Simulation summary

With AM05+SOC, we obtain for Mo2CrPdN [P4/mmm] a net magnetization of 0.07 μ_B/atom.

Calculations on MnSn2 [I4/mcm] with mBEEF yield a net magnetization of 1.15 μ_B/atom.

Calculations on K2IrCl2Br4 [I4/mmm, tetragonal] with BLYP (remark: doubtful: the smearing may have much effect on the result) yield a net magnetization of 0.02 μ_B/atom.

With r2SCAN+rVV10, we obtain for tetragonal Ti<sub>4</sub>MnAu<sub>3</sub> [P4/mmm, tetragonal] (in the unit cell of Ti<sub>4</sub>MnCu<sub>3</sub>) a net magnetization of 0.30 μ_B/atom.

Calculations on orthorhombic Mn<sub>3</sub>PtPdNi<sub>7</sub> [Pmmm, orthorhombic] (at a pressure of 1.5 GPa) with LDA+SOC yield a net magnetization of 1.06 μ_B/atom.

With optPBE-vdW, we obtain for tetragonal TiCr<sub>2</sub>Ag<sub>9</sub> [P4/mmm, tetragonal] a net magnetization of 0.92 μ_B/atom.

Calculations on monoclinic MnSn [C2/m, monoclinic] with r²SCAN yield a net magnetization of 1.74 μ_B/atom.

Calculations on hexagonal Ti<sub>2</sub>PtAl<sub>3</sub> [P6<sub>3</sub>/mmc, hexagonal] ((0001) plane strained biaxially by +3%) with r²SCAN (remark: doubtful) yield a net magnetization of 0.48 μ_B/atom.

Calculations on tetragonal Ru<sub>4</sub>IrCoSi<sub>2</sub> [P-4m2, tetragonal] (in the unit cell of Fe<sub>4</sub>IrCoSi<sub>2</sub>) with HSE yield a net magnetization of 0.94 μ_B/atom.

Calculations on monoclinic H<sub>2</sub>VO<sub>3</sub> [C2/c, monoclinic] (AFM stacking of FM (001) layers) with rev-vdW-DF2 yield a net magnetization of 0.00 μ_B/atom.

With OFR2, we obtain for trigonal Mo<sub>2</sub>IrO<sub>6</sub> [P-3m1, trigonal] (at a pressure of 7.5 GPa) (remark: not the ground state) a net magnetization of 0.43 μ_B/atom.

With r²SCAN, we obtain for orthorhombic Mn<sub>2</sub>Li<sub>5</sub>Ga [Pbam, orthorhombic] (in the unit cell of Mn<sub>2</sub>Ag<sub>5</sub>Ga) a net magnetization of 0.00 μ_B/atom.